Formula  Space group  Method  Color coordinate L*  CIELAB a* (+ red, − green)  CIE 1976 b* coordinate  C*
InTi$_3$Se$_6$  R$\bar{3}$  r2SCAN+rVV10  59  9  2  9
InSn2S3  Immm  DFT (r2SCAN)  75  -3  0.00  3
Rh$_5$GeB$_2$  Immm  DFT (r2SCAN)  82  1  4  5
La5Ag4In  P4/mmm  DFT (r2SCAN)  78  -2  4  5
Ta$_2$Fe$_3$Rh  P6$_3$/mmc  DFT (r2SCAN)  82  0.00  4  4
Au$_{14}$ZnSn  P4/mmm  DFT (r2SCAN)  85  6  14  16
MgZr$_2$Ga$_9$  P4/mmm  DFT (r2SCAN)  86  1  -1  2
SrCaAgSi3  Fmmm  DFT (r2SCAN)  70  -1  -4  5